- AlTa3C2 (P63/mmc, hexagonal): LAK (remark: not checked against measurements) Sharvin conductance per unit area through the (0001) plane 0.0720 ×10¹⁵ S/m², Sharvin conductance per unit area through the (10-10) plane 0.0892 ×10¹⁵ S/m², Sharvin conductance per unit area through the (11-20) plane 0.0903 ×10¹⁵ S/m², Sharvin conductance per unit area through the (10-11) plane 0.0890 ×10¹⁵ S/m², direction-averaged specific Sharvin conductance 0.0854 ×10¹⁵ S/m²
- Ta(CH3)* dissociation to Ta* + CH3* over Al-terminated Al3Ta(110): optB88-vdW//rev-vdW-DF2 (remark: the same calculation in rev-vdW-DF2 missed its lab check) activation barrier relative to the adsorbed reactant 0.91 eV
- the reaction SiBrI* → SiBr* + I* on Si/Ti-terminated C54-TiSi2(131) (axes a < b < c): harmonic transition-state theory on rev-vdW-DF2 (remark: this method missed its lab check on barriers; a lower path, on which other bonds change too, may exist; the barrier may be far too high, as the path may not begin at the reactant's lowest pose; the path may not begin at the reactant's pose) log10(k_rev/s⁻¹) at 300 °C, per site at unit coverages 6.1
- amorphous-phase InGaZnO4, O atom (of a hydroxyl; neighbours Ga at 1.85 Å (which has 4 O), Ga at 2.01 Å (6 O); H at 1.006 Å; 1.01 Å from the defect) at interstitial H (charge -1; as a hydroxyl; nearest metals Ga at 2.2 Å, Ga at 2.5 Å, Ga at 2.7 Å, Zn at 2.8 Å and In at 3.0 Å): HSE06 on r²SCAN geometries (remark: such values missed their lab check; a learned potential made the glass; metals trap two of the electrons, and in HSE06 such forms are almost never as stable as charge +1; includes a lasting rearrangement of the glass) ¹⁷O quadrupolar coupling constant C_Q 5.85 MHz, ηQ 0.18
- reaction NH* + O* → OH* + N* on Sc/Si-terminated ScSi(010) (axes c < a < b): rev-vdW-DF2 (remark: this method missed its lab check; the program warned about an electronic state; a lower minimum lies just before the saddle; the top lies below the separated reactants or products) ΔE‡ from the separately adsorbed reactants 0.17 eV
- adsorbed layer of Al atoms on Ni(111), A = 0.85 nm²: r²SCAN+rVV10//rev-vdW-DF2 (remark: not checked against measurements) adsorbate formation energy averaged over the layer, 1.2 nm⁻², taking Al(s) as the zero of energy for Al -0.38 eV, adsorbate formation energy averaged over the layer, 9.4 nm⁻², taking Al(s) as the zero of energy for Al -0.84 eV, adsorbate formation energy averaged over the layer, 11.8 nm⁻², taking Al(s) as the zero of energy for Al -0.81 eV, adsorbate formation energy averaged over the layer, 14.2 nm⁻², taking Al(s) as the zero of energy for Al -0.81 eV, adsorbate formation energy averaged over the layer, 15.3 nm⁻², taking Al(s) as the zero of energy for Al -0.78 eV, adsorbate formation energy averaged over the layer, 18.9 nm⁻², taking Al(s) as the zero of energy for Al -0.48 eV
- In-Ga-Zn oxide (amorphous, 3:1:2 metal atomic ratio), O atom (bonded to 1 In, 1 Ga and 2 Zn; 2.77 Å from the defect) at an O vacancy holding one H (charge +1; as H on metal; the missing O was bonded to 1 In and 3 Zn; nearest metals Zn at 2.0 Å, In at 2.1 Å, Zn at 2.4 Å, Zn at 2.5 Å and Zn at 3.4 Å): r²SCAN (remark: such values missed their lab check; a learned potential made the glass) ¹⁷O quadrupolar coupling constant C_Q 2.66 MHz, ηQ 0.32
- VSi2 (P6222), Ni on V's site: LAK + defect scattering theory (remark: not checked against measurements; only the initial slope, as a whole at.% may add far less) isotropic average of the dilute-limit defect resistivity per at.% 79.0 μΩ cm per at.%
- Si (silicon), N_Si, ground-state configuration in each charge state: HSE06 minimum eigenvalue of the elastic dipole tensor P(q = -1), electron chemical potential at the VBM (positive for a defect that expands the host) -20.5 eV, middle of the three eigenvalues of the elastic dipole P, charge state q = -1, Fermi level pinned at the VBM, P > 0 for expansion -20.5 eV, highest elastic dipole principal value for the defect with charge -1, Fermi level at the top of the valence band (expansion positive) 0.8 eV
- In-Ga-Zn oxide (amorphous, 2:2:1 metal atomic ratio), Ga atom (bonded to 4 O; 3.14 Å from the defect) at interstitial H (charge +1; as a hydroxyl; nearest metals Ga at 2.4 Å, Ga at 2.4 Å, In at 2.9 Å, In at 3.1 Å and Ga at 3.1 Å): r²SCAN (remark: not checked against measurements; a learned potential made the glass; without the cell's charged background, about 0.2 eV higher per unit of positive charge; with the core hole its sign may differ) Ga 1s binding energy shift in the initial-state approximation, relative to the Ga mean in the pristine film 0.23 eV, initial-state Ga 1s core-level binding energy shift relative to the same atom in the defect-free structure 0.09 eV
- hydrogen interstitial (H_i) in amorphous In-Ga oxide with In:Ga = 2:1, realization no. 8 of the 180-atom cell, electron chemical potential at the CBM, atomic reference ½H2: HSE06 (remark: a learned potential made the glass; not checked against measurements; includes a lasting rearrangement of the glass) ΔEf of OH adjacent to two trapped electrons at its lowest-energy site (q = -1) 0.47 eV
- N(CH3)2/MoSi2(110) adlayer (tetragonal, Mo/Si-terminated substrate), A = 1.25 nm²: RPBE//rev-vdW-DF2 (remark: not checked against measurements) mean energy of formation per adspecies at a surface density of 0.8 nm⁻², relative to CH4(g), NH3(g) and H2(g) 2.19 eV, mean energy of formation per adspecies at a surface density of 1.6 nm⁻², relative to CH4(g), NH3(g) and H2(g) 2.35 eV, mean energy of formation per adspecies at a surface density of 2.4 nm⁻², relative to CH4(g), NH3(g) and H2(g) 2.33 eV, mean energy of formation per adspecies at a surface density of 3.2 nm⁻², relative to CH4(g), NH3(g) and H2(g) 2.35 eV, mean energy of formation per adspecies at a surface density of 4.0 nm⁻², relative to CH4(g), NH3(g) and H2(g) 2.60 eV, mean energy of formation per adspecies at a surface density of 4.8 nm⁻², relative to CH4(g), NH3(g) and H2(g) 2.79 eV
- single Cu adatom on a coherently strained Ni bilayer on a substrate of Co(0001): RPBE (remark: the added element's arrangement is assumed) d_min(adatom–Ni) at the lowest-energy adsorption site 2.41 Å, vertical adatom height in the most favourable adsorption site, referenced to the clean surface's outermost atom 1.90 Å, q_Bader at the most stable adsorption site 0.08 e, absolute Hirshfeld spin moment of the adatom at its most stable site 0.05 μ_B, E(hcp) − E(fcc) 0.014 eV
- *N(CH3)3 → *CH3N(CH2)CH3 + *H over Ir(111): harmonic transition-state theory on rev-vdW-DF2 (remark: this method missed its lab check on barriers) base-10 logarithm of the forward reaction rate constant in s⁻¹ at 200 °C 5.9, base-10 logarithm of the forward reaction rate constant in s⁻¹ at 300 °C 7.1, base-10 logarithm of the forward reaction rate constant in s⁻¹ at 400 °C 7.9, log10(k_rev/s⁻¹) at 300 °C, per site at unit coverages 3.7, base-10 logarithm of the reactive sticking coefficient at 300 °C 0.0
- α-cristobalite SiO2(101) surface with 4.9 Si-CH3 groups per nm², N atom (in C2H6N; bonded to 2 C, and to C of the surface) of reacted Sn(NMe2)4 (split into C7H21N3Sn (with CH3 from the slab, with no bond to the surface) and C2H6N (on Si)), surface concentration Γ = 0.61 nm⁻²: r²SCAN on r²SCAN+rVV10 geometries (remark: other products may be lower) atoms-in-molecules (AIM) charge on N in the ground state -1.15 e, Bader charge on core-ionised N, counting the hole's positive charge -1.16 e, adsorbate Bader electron gain in the core-hole state (overstates charge transfer) 0.34
- gaseous BFBr2, name: dibromofluoroborane: ωB97X-D3(BJ) stockholder (Hirshfeld) charge on B 0.20 e, stockholder (Hirshfeld) charge on F -0.13 e, Hirshfeld charge on each Br atom -0.04 e